Computed values

At the r²SCAN on HSE06 geometries level, Ti on In's site next to interstitial O in bixbyite In2O3 in Ia-3 (charge 0, spin 1/2, on the In site with 6 O at a mean 2.19 Å, about C1 symmetry, nucleus: O with 1 Ti at 2.10 Å, 3 In at 2.12 to 2.23 Å and 1 O at 2.40 Å, 2.4 Å from the atom with the most spin) (remark: this charge is never the stable one; the sign means little, as η is near 1) shows a ¹⁷O quadrupole coupling constant of -0.99 MHz.